First-principles data

Calculations on S1 Se2 (P2₁) (at a pressure of 8 GPa) with rev-vdW-DF2 yield a volume per atom of 20.3 A^3/atom. With MACE-MPA-0 (machine-learned potential), we obtain for strontium gallium silicide (Sr₄GaSi₃) (Pmm2) an enthalpy of formation of -0.46 eV atom⁻¹. Calculations on TiNb₂Ru₄Al intermetallic (R3m) (R3m ordering, 50% unlike pairs) with SevenNet-l3i5 (machine-learned potential) yield an E − E(R3̄m order, 100% unlike pairs) of 48.10 meV atom⁻¹. With r2SCAN, we obtain for strontium calcium tungsten oxide (SrCaW₂O₈) (I4̄) a volume per atom of 13.9 A^3/atom.